Simulation summary

Calculations on Ga₅PAs₃Sb (Cm) with PET-OMAD-S+D3(BJ) (machine-learned potential) (remark: without LO-TO splitting) yield a top zone-centre optical mode of 355 cm⁻¹.